Crystal & Symmetry & Case & Method & Remark & Result \\
\hline
gaseous In(OEt)3 & - & name: triethoxoindium & ωB97X-D3(BJ) & - & In-O distance (center to ligand) 1.973 Å; O-In-O angle 120 degrees \\
IGZO & P2/m, No. 10 & (Sn_Ga + V_O) complex, cations ordered, energetically most favourable configuration at each charge & DD-r²SCAN & the pair may not be bound; not checked against measurements & lowest principal value of the elastic dipole (positive if it expands the crystal) (charge +3, Fermi level at the valence band top) 10.8 eV; middle principal value of the elastic dipole (positive if it expands the crystal) (charge +3, Fermi level at the valence band top) 18.2 eV; highest principal value of the elastic dipole (positive if it expands the crystal) (charge +3, Fermi level at the valence band top) 32.6 eV \\
interstitial O in a non-crystalline In-Ga-Zn mixed oxide (In:Ga:Zn = 1:4:1 by moles of metal) & - & Fermi level at the CBM, chemical potential set by ½O₂, site forming a peroxide-type O–O dimer in the 0 charge state, with Ga neighbors at 1.95 and 2.09 Å from one atom and 1.92 and 1.96 Å from the other & HSE06 & a learned potential made the glass; not checked against measurements, and a related check on crystals missed; one site in one model & formation energy (charge 0) 1.37 eV; formation energy (charge -2) -1.63 eV \\
Mg at the (10-11)[1-210] symmetric tilt grain boundary in hcp Ru & - & substituting for Ru, 1.52 solute atoms per nm² & r2SCAN & - & shortest Mg-Ru distance 2.65 Å; Bader charge of the Mg solute 1.60 e; expansion normal to the boundary, relative to the clean one 0.03 Å \\